Simulation summary

Within r2SCAN with the RPA's correction, a neutral Cd monovacancy in CdAl2SnAs4 (cadmium aluminum tin arsenide) (space group I-4) is found to have a V_Cd formation energy (RPA-corrected) of 3.01 eV.
A neutral Cd monovacancy in chalcopyrite CdSiP2 was studied in r2SCAN with the RPA's correction, where its V_Cd formation energy (RPA-corrected) equals 3.38 eV.